Calculated properties

According to TM, a neutral C interstitial in Re4Al11 (P-1) (30-atom cell) has a near-Fermi-level density of states (DOS, window half-width ≈ 0.4 eV) of 0.286 states/eV per atom.
At the DFT-HSE06 level, the point defect Ti_Si in A15 Mo3Si (Pm-3n) (1 in 8) (remark: doubtful: it includes the strain energy of another functional's geometry) shows a substitutional energy of 1.32 eV.